Simulation summary

## Al single atom + V_Se(top) in free-standing 1T-HfSe$_2$ monolayer
RPBE on r2SCAN+rVV10 geometries results
remark: not checked against measurements; assumes that the spin changes freely
top-to-bottom penetration barrier (E$_b$) from the as-landed adsorbed state: 1.40 eV
penetration barrier from below, relative to the landing site: 1.09 eV

## one Cr atom on free-standing monolayer 1T-HfSe2 with one Se vacancy in the upper face
RPBE on r2SCAN+rVV10 geometries results
remark: not checked against measurements; may not be converged; assumes that the spin changes freely
top-to-bottom penetration barrier (E$_b$) from the as-landed adsorbed state: 1.43 eV
penetration barrier from below, relative to the landing site: 1.09 eV

## one Fe atom on free-standing monolayer 1T-SnS2 with two S vacancies, one in each face and as close as they can be
HSE06+rVV10 on r2SCAN+rVV10 geometries results
remark: not checked against measurements; assumes that the spin changes freely
through-plane migration barrier across the sheet from the landing site: 1.05 eV

## one Ga atom on free-standing monolayer 1H-MoS2 with a vacancy of one Mo and all its six S neighbours
r2SCAN+rVV10 results
remark: not checked against measurements; the empty opening is metastable; the atom falls into the opening, which then holds it; leaving the opening costs more
through-plane migration barrier across the sheet from the landing site: 0.00 eV

## single Ag adatom on a free-standing pristine 1T-PtS$_2$ monolayer
RPBE on r2SCAN+rVV10 geometries results
remark: not checked against measurements; the highest hop lies on one face, not in the crossing
through-plane migration barrier across the sheet from the landing site: 2.87 eV

## Au single atom on freestanding graphene with a one-hexagon pore whose 6 edge atoms are singly passivated by F
rev-vdW-DF2 on r2SCAN+rVV10 geometries results
remark: not checked against measurements
through-plane migration barrier across the sheet from the landing site: 1.79 eV

## one Sb atom on free-standing monolayer 1H-WSe2 with two neighbouring empty Se columns
rev-vdW-DF2 on r2SCAN+rVV10 geometries results
remark: not checked against measurements; leaving the opening costs more
through-plane migration barrier across the sheet from the landing site: 1.85 eV

## Rh/1H-MoTe$_2$ free-standing monolayer with one Te2 double vacancy, both Te atoms of a column removed (one Rh atom)
RPBE on r2SCAN+rVV10 geometries results
remark: not checked against measurements; a trap on the path costs more to leave; leaving the opening costs more
through-plane migration barrier across the sheet from the landing site: 0.25 eV

## single Bi atom on freestanding monolayer 1H-MoSe$_2$ with one Mo and three adjacent Se atoms removed from the upper face
r2SCAN+rVV10 results
remark: not checked against measurements; leaving the opening costs more
top-to-bottom penetration barrier (E$_b$) from the as-landed adsorbed state: 1.35 eV
penetration barrier from below, relative to the landing site: 1.28 eV

## single Mg adatom on a free-standing pristine 1T-SnS$_2$ monolayer
HSE06+rVV10 on r2SCAN+rVV10 geometries results
remark: not checked against measurements; may not be converged
through-plane migration barrier across the sheet from the landing site: 3.53 eV

## single Hf atom on suspended graphene with one C vacancy and N substituted at all 3 rim sites
RPBE on r2SCAN+rVV10 geometries results
remark: not checked against measurements; assumes that the spin changes freely; leaving the opening costs more
through-plane migration barrier across the sheet from the landing site: 1.55 eV

## one iron atom on an unsupported 1T-PtSe$_2$ monolayer with two selenium vacancies, one on each side, at the closest possible distance
r2SCAN+rVV10 results
remark: not checked against measurements; leaving the opening costs more
through-plane migration barrier across the sheet from the landing site: 0.84 eV

## Sc adatom on a free-standing h-BN monolayer with a 21.8° 5-7 grain boundary with B-B bonds
RPBE on r2SCAN+rVV10 geometries results
remark: not checked against measurements; assumes that the spin changes freely
top-to-bottom penetration barrier (E$_b$) from the as-landed adsorbed state: 2.61 eV
penetration barrier from below, relative to the landing site: 3.03 eV

## Co single atom + V_Se(top) in free-standing 1H-MoSe$_2$ monolayer
RPBE on r2SCAN+rVV10 geometries results
remark: not checked against measurements
top-to-bottom penetration barrier (E$_b$) from the as-landed adsorbed state: 2.27 eV
penetration barrier from below, relative to the landing site: 0.71 eV

## Pt/1H-WSe$_2$ free-standing monolayer with two adjacent top-face Se monovacancies (one Pt atom)
rev-vdW-DF2 on r2SCAN+rVV10 geometries results
remark: not checked against measurements; the path crosses beside the opening
top-to-bottom penetration barrier (E$_b$) from the as-landed adsorbed state: 4.32 eV
penetration barrier from below, relative to the landing site: 1.15 eV

## Co single atom + V_S(top) in free-standing 1T-ZrS$_2$ monolayer
HSE06+rVV10 on r2SCAN+rVV10 geometries results
remark: not checked against measurements; assumes that the spin changes freely
top-to-bottom penetration barrier (E$_b$) from the as-landed adsorbed state: 1.51 eV
penetration barrier from below, relative to the landing site: 1.79 eV

## single Zr atom on free-standing monolayer 1H-MoS$_2$ with one S of the top layer substituted by O
r2SCAN+rVV10 results
remark: not checked against measurements; from below, a trap on the path costs more to leave; assumes that the spin changes freely
top-to-bottom penetration barrier (E$_b$) from the as-landed adsorbed state: 3.10 eV
penetration barrier from below, relative to the landing site: 1.83 eV

## one gold atom on an unsupported 1T-ZrS$_2$ monolayer with two sulfur vacancies, one on each side, at the closest possible distance
rev-vdW-DF2 on r2SCAN+rVV10 geometries results
remark: not checked against measurements; the empty opening is metastable; leaving the opening costs more
through-plane migration barrier across the sheet from the landing site: 1.24 eV

## single Sr adatom on a free-standing pristine 1T-PtSe$_2$ monolayer
HSE06+rVV10 on r2SCAN+rVV10 geometries results
remark: not checked against measurements; may not be converged
through-plane migration barrier across the sheet from the landing site: 3.34 eV

## Ga adatom on free-standing graphene with a 21.8° tilt grain boundary of pentagon-heptagon pairs
r2SCAN+rVV10 results
remark: not checked against measurements
through-plane migration barrier across the sheet from the landing site: 7.21 eV

## Li single atom + V_Se(top) in free-standing 1T-PtSe$_2$ monolayer
r2SCAN+rVV10 results
remark: not checked against measurements
top-to-bottom penetration barrier (E$_b$) from the as-landed adsorbed state: 1.18 eV
penetration barrier from below, relative to the landing site: 1.04 eV

## one chromium atom on an unsupported 1T-ZrS$_2$ monolayer with two sulfur vacancies, one on each side, at the closest possible distance
HSE06+rVV10 on r2SCAN+rVV10 geometries results
remark: not checked against measurements; the empty opening is metastable
through-plane migration barrier across the sheet from the landing site: 1.39 eV

## Pd/1H-MoS$_2$ free-standing monolayer with one S2 double vacancy, both S atoms of a column removed (one Pd atom)
r2SCAN+rVV10 results
remark: not checked against measurements
through-plane migration barrier across the sheet from the landing site: 3.83 eV

## one Se atom on free-standing graphene with a six-atom hole (one ring)
r2SCAN+rVV10 results
remark: r2SCAN+rVV10 missed the one such barrier measured; the atom falls into the opening, which then holds it
through-sheet diffusion barrier measured from the landing position: 0.00 eV

## one cesium atom on a free-standing graphene sheet with a four-atom vacancy (a carbon atom and its three bonded neighbours removed)
RPBE on r2SCAN+rVV10 geometries results
remark: not checked against measurements
through-plane migration barrier across the sheet from the landing site: 7.56 eV

## single Ni atom on free-standing graphene with a V4 pore formed by removing a C atom together with its three nearest neighbours, 6 rim atoms each capped by one H
RPBE on r2SCAN+rVV10 geometries results
remark: not checked against measurements; leaving the opening costs more
through-plane migration barrier across the sheet from the landing site: 0.57 eV

## Ti single atom + V_S(top) in free-standing 1T-HfS$_2$ monolayer
r2SCAN+rVV10 results
remark: not checked against measurements; may not be converged
top-to-bottom penetration barrier (E$_b$) from the as-landed adsorbed state: 2.34 eV
penetration barrier from below, relative to the landing site: 2.75 eV

## Nb/1H-WSe$_2$ free-standing monolayer with one Se2 double vacancy, both Se atoms of a column removed (one Nb atom)
r2SCAN+rVV10 results
remark: not checked against measurements; leaving the opening costs more
through-plane migration barrier across the sheet from the landing site: 2.12 eV

## single Y adatom on a free-standing pristine GaS monolayer
r2SCAN+rVV10 results
remark: not checked against measurements; a trap on the path costs more to leave; assumes that the spin changes freely
through-plane migration barrier across the sheet from the landing site: 0.55 eV

## one Al atom on free-standing pristine monolayer 1T-ZrS2
r2SCAN+rVV10 results
remark: not checked against measurements; may not be converged
through-plane migration barrier across the sheet from the landing site: 2.88 eV

## one Nb atom on suspended graphene with a hexa-vacancy comprising one hexagonal ring
r2SCAN+rVV10 results
remark: not checked against measurements; the atom falls into the opening, which then holds it; leaving the opening costs more
through-plane migration barrier across the sheet from the landing site: 0.00 eV

## one Au atom on free-standing monolayer h-BN with a single B vacancy, at 4% biaxial tension
rev-vdW-DF2 on r2SCAN+rVV10 geometries results
remark: not checked against measurements; assumes that the spin changes freely; leaving the opening costs more
through-plane migration barrier across the sheet from the landing site: 0.53 eV